First-principles data

## gas-phase dissociative electron attachment e⁻ + Ti(OEt)2 → Ti(OEt) + OEt⁻
ωB97M-V//ωB97X-D3(BJ) results
remark: not checked against measurements; a ground state's spin is unsure
minimum energy thermochemically required for the reaction at 0 K: 3.30 eV

## gaseous AlMe2(CO), name: carbonyldimethylaluminium
ωB97M-V//ωB97X-D3(BJ) results
remark: not checked against measurements
adiabatic ionisation energy: 6.14 eV

## dissociative ionization of gas-phase BHFCl by electron impact to give BHCl⁺ + F + 2e⁻
CCSD(T)//ωB97X-D3(BJ) results
remark: not checked against measurements
minimum energy thermochemically required for the reaction at 0 K: 14.75 eV

## amorphous HfO₂ film surface carrying 6.7 fluorine atoms per nm², reaction Hf* + 4 F* + 3 SiI4(g) → Hf vacancy + HfFI3(g) + 3 SiFI3(g) at a top Hf atom (originally bonded to 5 F and 1 O), 1.19 nm² surface cell
r2SCAN+rVV10 results
remark: this method missed its lab check on which materials etch; one patch of a glass that a learned potential made; the surface is metastable, as it has a lower form
overall reaction energy per atom removed: 3.57 eV

## amorphous indium gallium zinc oxide with an atomic ratio of In:Ga:Zn = 1:3:6, Ga atom (neighbours O at 1.85, 1.88 and 1.92 Å; H at 1.56 Å; nearest metal Zn at 2.88 Å; 1.56 Å from the defect) at interstitial H (charge -1; as H on metal; nearest metals Ga at 1.6 Å, Zn at 2.1 Å, In at 2.7 Å, Zn at 3.2 Å and Ga at 3.3 Å)
HSE06 ΔSCF on r2SCAN geometries results
remark: not checked against measurements; a learned potential made the glass; usually not the lowest form at this charge; includes a lasting rearrangement of the glass; without the cell's charged background, about 0.2 eV higher per unit of positive charge
Ga 2p BE shift vs. mean Ga BE of the defect-free film: 0.07 eV

## amorphous InGaZnO4, In atom (neighbours O at 2.05, 2.07, 2.13, 2.29 and 2.45 Å; nearest metal Zn at 3.17 Å; 2.66 Å from the defect) at an O vacancy holding two H (charge +1; as two H on metals; the missing O was bonded to 1 Ga and 3 Zn; nearest metals Zn at 1.8 Å, Zn at 1.9 Å, Zn at 2.6 Å, Ga at 3.1 Å and In at 3.4 Å)
DFT (r2SCAN) results
remark: a learned potential made the glass; the structure isn't a minimum in HSE06; this form is never the stable one in HSE06
s-projected atomic spin population (PAW sphere): -0.003 electrons
p contribution to the atom's net spin in its projector augmented-wave (PAW) sphere: -0.003 electrons
atomic d spin population ρd within the PAW radius: -0.001 electrons

## gaseous SbH2(NEtMe), name: (ethylmethylamido)dihydridoantimony
ωB97X-D3(BJ) results
shortest distance from the central antimony atom to a ligand hydrogen atom: 1.706 Å
longest center-to-ligand Sb–H distance: 1.721 Å
Sb–N interatomic distance: 2.017 Å
angle H-Sb-H: 91 degrees
smallest hydrogen–antimony–nitrogen angle: 94 degrees
maximum H-Sb-N angle: 98 degrees

## gaseous HfCl4(CO), name: carbonyltetrachlorohafnium
ωB97M-V//ωB97X-D3(BJ) results
remark: not checked against measurements
ionisation energy (vertical): 11.60 eV
adiabatic ionisation energy: 10.63 eV
vertical EA: 0.89 eV
electron affinity (adiabatic): 1.86 eV
vertical detachment energy (VDE) of the anion: 2.88 eV